| formula | system | method | remark | result |
|---|---|---|---|---|
| surface reaction CHC(ads) → CH(ads) + C(ads) on nitrogen-covered Ir(111) (5.8 N atoms/nm²) | 1.03 nm² cell | rev-vdW-DF2 | not checked against measurements; the layer rearranges into a higher form than its reference, and a lower one may exist | reaction energy (each species adsorbed separately) 0.05 eV |
| amorphous indium gallium zinc oxide with an atomic ratio of In:Ga:Zn = 3:2:1 | O atom (bonded to 4 In at 2.10 to 2.33 Å), defect-free, quenched sample 6 | HSE06 on r²SCAN geometries | such values missed their lab check; a learned potential made the glass; the sign means little, as η is near 1 | quadrupole coupling C_Q of ¹⁷O -2.13 MHz |
| amorphous indium-gallium oxide (1:2 In:Ga) | In atom (bonded to 6 O; to 5 O without the defect; 2.84 Å from the defect) at interstitial H (charge -1; as a hydroxyl; nearest metals Ga at 2.3 Å, In at 2.5 Å, In at 2.5 Å, In at 2.8 Å and Ga at 3.1 Å) | LAK on r²SCAN geometries | such values missed their lab check, which had only other elements; a learned potential made the glass; metals trap two of the electrons, and in HSE06 such forms are almost never as stable as charge +1; includes a lasting rearrangement of the glass | quadrupole coupling C_Q of ¹¹⁵In 68 MHz |
| NH2 adsorbed on bare NiO(100) | coverage 0.73 per nm², intact | rev-vdW-DF2//r²SCAN+rVV10 | not checked against measurements; no Hubbard U | adsorption energy (negative if bound) -1.84 eV |
| (110) face of zinc-blende ZnS covered with one H2S per outermost zinc atom, with one in three molecules dissociated into SH and H | band of the symmetric Hf-Cl stretch of Cl bonded to Hf (mixed with the Zn-S stretch of SH bonded to Hf and Zn; one mode per cell) at the reacting site after the step S-H* + HfCl4 → S-HfCl3* + HCl, 1.2 nm² cell | PBEsol | the product may have lower forms | harmonic wavenumber 361 cm-1 |
| amorphous Ga2O3 | defect-free, quenched sample 8 | LAK ΔSCF on r²SCAN geometries | such values missed their lab check; a learned potential made the glass | change in the mean binding-energy difference O 1s less Ga 2p (relative to crystalline β-Ga2O3) -0.10 eV |
| reaction HfNCl* + H* → HfN* + HCl* on Hf/N-terminated HfN(100) | - | RPBE//rev-vdW-DF2 | freeing the products takes more than this barrier; the path's real top is probably higher; only an estimate, as no saddle converged; a reactant or product has no intact minimum | activation barrier from the separately adsorbed reactants 2.90 eV |
| O dangling bond (backed by three Hf) with F in place of the O near the interface of amorphous HfO2 on monolayer WS2 | 1.9 Å into the amorphous HfO2 from interface 1 | r²SCAN+rVV10 | one site in one model; shallow levels aren't counted | stable charge across the gap of monolayer WS2 0.00 e |